DFT results

PdHfF8 (C2/c) by r2SCAN+rVV10 → bulk modulus 42 GPa
cubic NbTaC2 (Fd-3m) by DFT (r2SCAN) → volume 11.2 Å³ per atom
orthorhombic AsPSe3 (Pnn2) by r2SCAN+D4 → shear modulus 11 GPa, Young's modulus 27 GPa
CsCl-type BePd, (110) facet by DFT (r2SCAN) → work function 5.07 eV
chalcopyrite copper gallium diselenide, (101) facet by DFT (r2SCAN) → surface energy 0.47 J/m²
orthorhombic Ge2TeSe (Pmc2_1), (110) facet by r2SCAN+rVV10 → surface energy 0.32 J/m²
orthorhombic HfCdCs2S4 (Fddd) by hybrid DFT (HSE06) → computed least direct gap 4.06 eV
trigonal NdLi3As2 (P-3m1) by DFT (r2SCAN) (remark: 4f moments left out) → net moment 0.00 μB per atom
orthorhombic Ga2BeGeN4 (Pmn2_1), (230) facet by DFT (r2SCAN) → surface energy 1.92 J/m²
cubic Ca3NF3 (Pm-3m) by DD-r2SCANH → excess of the least direct gap over the band gap by DD-r2SCANH 0.00 eV
Li2Sr2AgAsTe2 (P63/mmc) by DD-RSH-CAM with spin-orbit coupling → computed excess of the least direct gap over the band gap by DD-RSH-CAM 0.00 eV
Be3TeSe2 (I-4m2) by r2SCAN+rVV10 → volume 18.8 Å³ per atom
triclinic Ta3Zn4Sr8SbO20F4 (P1) by r2SCAN+U, scaled to measurement → energy of Mn²⁺'s emission from r2SCAN+U 1.71 eV
orthorhombic Cu4Bi4S9 (Pnma) by the study of doping limits (r2SCAN, against HSE06's band edges) → n-type doping limit below the conduction-band bottom 0.65 eV, p-type doping limit above the valence-band top 0.38 eV, higher doping limit 0.65 eV
orthorhombic GaLa12Si5 (Immm) by r2SCAN+rVV10 → volume 29.6 Å³ per atom
tetragonal Cu2Pd2Lu5 (I4/mmm), (001) facet by DFT (r2SCAN) → work function 3.51 eV
trigonal Hf12MgN6S12 (P-31m) by DFT (r2SCAN) → energy of formation -1.79 eV per atom
cubic Al3InP4 (P-43m), neutral In monovacancy by DFT (r2SCAN) → change of the net moment by a vacancy 3 μB
tetragonal OsNb2B2 (P4/mnc) by DFT (r2SCAN) → energy of formation -0.67 eV per atom
CuHgZn2InS5 (P1) by DFT (r2SCAN) → energy of formation -0.68 eV per atom
tetragonal Cu2Mg3 (P4/mbm) by DFT (r2SCAN) → density 3.93 g/cm³, energy above competing phases 54 meV/atom, cohesive energy 2.63 eV/atom, states at Fermi level 0.26 per eV per atom
YMnFeO4 (P4122) by DFT (r2SCAN) → largest atomic moment 3.95 μB, magnetisation 0.00 T, lead of parallel spins over the best other order -297 meV per magnetic atom
orthorhombic Ti2Zn3O7 (Cmc2_1) by the study of doping limits (r2SCAN, against HSE06's band edges) → n-type doping limit below the conduction-band bottom 0.63 eV, p-type doping limit above the valence-band top 2.11 eV
cubic ReLa2H6 (Fm-3m) by DFT (r2SCAN) → volume 12.0 Å³ per atom